ScCa2BiO6 in P4/mmm by LDA => E_f -2.6 eV per atom
HfSnSr2O6 in Fm-3m, No. 225 by HSE06@PBE => theoretical energy gap 5.5 eV